Al₇Fe₅Y (Imm2, orthorhombic) / DFT (r2SCAN) / average energy of a set of vacancies 1.94 eV